Computed values

At the DFT (r2SCAN) level, the (310) surface of Y5CSe4 in I4/m shows a WF of 2.55 eV.

At the DFT (r2SCAN) level, the (112) facet of intermetallic Lu5Pd2Cu2 in I4/mmm shows a WF of 3.27 eV.

At the DFT (r2SCAN) level, the (111) facet of intermetallic LiCu3 in Pm-3m shows a WF of 3.99 eV.

At the DFT (r2SCAN) level, the (103) facet of hafnium tantalum carbide (HfTa2C3) in Immm shows a WF of 3.34 eV.

According to DFT (r2SCAN), the (010) facet of lutetium scandium germanide (LuSc2Ge3) in Cmcm has a WF of 2.73 eV.

According to DFT (r2SCAN), the (11-21) facet of SrPtSb-type BaPtAs has a WF of 3.03 eV.

According to DFT (r2SCAN), the (100) facet of intermetallic ThScCu4 in F-43m has a WF of 3.54 eV.

According to DFT-PBEsol, the (0001) facet of platinum titanium nitride (Pt2Ti4N3) in P-3m1 has a WF of 4.54 eV.

At the DFT (r2SCAN) level, the (041) facet of La3CBi in Cmmm shows a WF of 2.87 eV.

According to DFT (r2SCAN), the (102) facet of tetragonal Pt3Al in P4/mbm has a WF of 5.02 eV.

According to DFT (r2SCAN), the (011) facet of MnP-type WP has a WF of 5.02 eV.

At the DFT (LDA) level, the (10-12) facet of lanthanum tin selenide (La5Sn3Se) in P63/mcm shows a WF of 2.92 eV.

According to DFT (r2SCAN), the (112) facet of intermetallic ErPdGa2 in Cmcm has a WF of 4.06 eV.

According to DFT (r2SCAN), the (10-12) facet of intermetallic YPt2Sn in P63/mmc has a WF of 3.87 eV.

According to DFT-PBEsol, the (100) facet of VSeS in Imma has a WF of 5.36 eV.

At the DFT (r2SCAN) level, the (0001) facet of titanium tin niobium nitride (Ti2Sn2Nb2N3) in P-3m1 shows a WF of 4.79 eV.

At the DFT (r2SCAN) level, the (2-10) surface of La2Tm3Ru2 in P-1 shows a WF of 2.91 eV.

At the DFT (r2SCAN) level, the (0001) facet of magnesium rhodium germanide (MgRh2Ge2) in P-3m1 shows a WF of 4.96 eV.

According to r2SCAN+rVV10, the (311) facet of intermetallic V2MoRu in Fm-3m has a WF of 3.98 eV.

According to DFT (r2SCAN), the (105) facet of intermetallic Mn3Os2Ir4 in I4/mmm has a WF of 4.72 eV.

According to DFT (r2SCAN), the (0001) facet of zirconium lead carbide (Zr3Pb2C2) in R-3m has a WF of 4.88 eV.

At the DFT-PBEsol level, the (100) facet of LiCo2Ni6Ga9As2 in P2/m (spin-paired calculation) shows a WF of 3.91 eV.

According to DFT (r2SCAN), the (110) facet of CsCl-type RhIn in Pm-3m has a WF of 4.68 eV.

At the DFT (r2SCAN) level, the (031) surface of Pd6Au3H in Pmmn shows a WF of 5.36 eV.

According to DFT (r2SCAN), the (013) surface of Ca6Au5Sb in Immm has a WF of 2.96 eV.

At the DFT (r2SCAN) level, the (11-20) facet of intermetallic Rh2CuGa4 in R3m shows a WF of 4.72 eV.

At the DFT (r2SCAN) level, the (11-21) surface of YCu2Al3 in P6/mmm shows a WF of 4.22 eV.

According to DFT (r2SCAN), the (100) facet of intermetallic Fe3Ni in Cmmm has a WF of 4.13 eV.

According to DFT (r2SCAN), the (21-34) facet of intermetallic ScTi6Ru7 in R-3 has a WF of 3.67 eV.

According to DFT (r2SCAN), the (0001) facet of titanium tantalum tin carbide (Ti2TaSn2C2) in R-3m has a WF of 5.08 eV.

According to DFT (r2SCAN), the (30-31) facet of intermetallic Ta4Rh3 in P6/mmm has a WF of 4.17 eV.

According to DFT (r2SCAN), the (001) facet of intermetallic ZrGa2 in Imma has a WF of 4.38 eV.